DFT results

A Ga atom (bonded to 4 O; 3.57 Å from the defect) at interstitial H (charge -1; as H on metal; nearest metals Ga at 1.6 Å, In at 2.6 Å, Zn at 2.7 Å, In at 3.4 Å and Ga at 3.6 Å) in low-density a-InGaZnO₄ (ρ = 4.75 g/cm³) was studied in r²SCAN (remark: such values missed their lab check; a learned potential made the glass; usually not the lowest form at this charge; the sign means little, as η is near 1), where its ⁷¹Ga quadrupolar coupling constant C_Q equals -13.0 MHz and its asymmetry ηQ of the quadrupole coupling tensor equals 0.92.